{"compound": "La(CN2)F", "space_group": "Cmcm", "system": "element: F, hole: whole", "method": "r2SCAN, with a whole hole", "first inflection point of the F K-edge with a full core hole [eV]": 686.1, "energy of the first absorption maximum at the fluorine K edge in the full-core-hole (FCH) approximation [eV]": 686.6, "F K-edge XANES first-peak cross section (full core hole) [Mb]": 0.390, "F K-edge XAS energy at maximum intensity, E_max (FCH) [eV]": 688.1}